First-principles data

- (0001) surface of β-Si₃N₄ covered with NH₂ (6.0 nm⁻²) and NH (6.0 nm⁻²), reaction N-SiH(NMe2)2* + NH2 → N-SiH(NMe2)(NMeCH2)* + NH3 (hydrogen abstraction by a radical; following N-H* + SiH(NMe2)3 → N-SiH(NMe2)2* + HNMe2; the grafted Si is bonded to one NH of the surface), 1.50 nm² cell: HSE06-D3(BJ)//r2SCAN+rVV10 E_LUMO of the reacted slab vs. vacuum (any gas-phase product removed) -0.94 eV